| formula | symmetry | case | method | remark | result |
|---|---|---|---|---|---|
| TiNbVW | F-43m | at 1.5 GPa | MACE-MPA-0 (machine-learned potential) | - | average volume per atom 15.9 Å³ per atom |
| Mo2IrRh | No. 123 | - | r2SCAN | - | lattice parameter a 3.877 Å; c 3.889 Å; ρ_calc 13.83 g/cm3; average nearest-neighbor distance 2.741 Å |
| Cr3WSi8 | No. 21 | - | r2SCAN | doubtful: the cell and its end members may not have kept one structure | ΔE_mix vs. Fddd CrSi2 and Fddd WSi2 17.01 meV per atom |
| CsKNaSb | No. 164 | under uniaxial strain of -4.5% in the [11-20] direction | DD-r2SCANH | - | calculated min. direct gap 1.348 eV |